First-principles data

Q: What does r²SCAN+rVV10 give for a Pd(Ag) center (next to 12 Ag) in Ag3Cu2 (space group P4/mmm, no. 123) (1 out of 24)?
A: The energy of substitution is -0.31 eV.

Task: estimate the DFT-HSE06 result for the (100) surface of Pb4CdTe5 (space group C2/m) (15.4 Å film).
Answer: calculated minimum vertical band gap 1.090 eV

Experimentally, bulk LaPtBN (P4/nmm) has a band gap of 0 eV (a metal, no gap).
Task: estimate the DFT-HSE06 result for a (100) slab of LaPtBN (space group P4/nmm, no. 129) (film thickness 9.5 Å).
Answer: calculated bandgap energy 0.00 eV

Q: What does DFT-PBEsol give for a neutral Ir vacancy in Fe2IrCo2NiGa2 (space group P-4m2) (32-atom cell, from the pure elements)?
A: The energy of formation is 1.53 eV.

Q: What does DFT-r2SCAN give for a (11-20) slab of InGa2AlP4 (space group P3m1, no. 156) (film thickness 5.9 Å)?
A: The surface energy γ is 0.81 J/m2.

Task: estimate the DFT (LDA) result for a 2D sheet of ScSbSeTe2 (space group C2/m, no. 12) (layer count 2).
Answer: ionisation energy 5.28 eV

Q: What does HSEsol give for LiBC (space group P-6m2)?
A: The B0 is 163 GPa.

Q: What does LDA (VWN) give for Ti2Ru3Al (space group P4/mmm, no. 123)?
A: The density of states within about 0.2 eV of the Fermi energy is 0.408 states/eV per atom.

Q: What does DFT-r2SCAN give for a H(i)^{0} center in Ti5Ru4Al (space group P4/mmm, no. 123) (supercell size: 40 atoms)?
A: The density of states within about 0.4 eV of the Fermi energy is 0.469 states/eV per atom.

Q: What does DFT-PBEsol give for a V(P)^{0} center (site 3 of 7) in Ga5Al2P7 (space group R3m, no. 160) (supercell size: 42 atoms) (remark: doubtful: the moment doesn't fit the electron count, so bands are partly filled on this k-mesh)?
A: The total spin moment ms of the cell is 0.849 μB and the maximum local spin moment is 0.080 μB.

Task: estimate the mBEEF result for a (001) slab of YZr4N4 (space group I4/m, no. 87) (film thickness 4.5 Å).
Answer: work function φ 2.39 eV

Task: estimate the PET-OMat-S (machine-learned potential) result for a (001) slab of CoCrP2 (space group P21/m, no. 11) (film thickness 11.6 Å).
Answer: surface energy γ 1.66 J/m2

Q: What does DFT-PBEsol give for Mg2HgZnS4 (space group P3m1, no. 156)?
A: The lowest zone-centre optic mode frequency (negative when imaginary) is 29.21 cm-1.

Q: What does SCAN+rVV10 give for a neutral Se vacancy in K2HgSnSe4 (space group I-42m) (32-atom cell, from the pure elements) (remark: doubtful: it includes the strain energy of another functional's geometry)?
A: The energy of formation is 1.38 eV.

Task: estimate the DFT-PBEsol result for a Pt(Au) center (site 3 of 3) in Sc3NiAu2 (space group P-3m1, no. 164) (doped with 25% platinum).
Answer: density of states within about 0.4 eV of the Fermi energy 0.750 states/eV per atom

Task: estimate the DFT-r2SCAN result for Ni3Au2In2 (space group R-3m).
Answer: cell parameter a 4.340 Å and cell parameter along the c axis 20.23 Å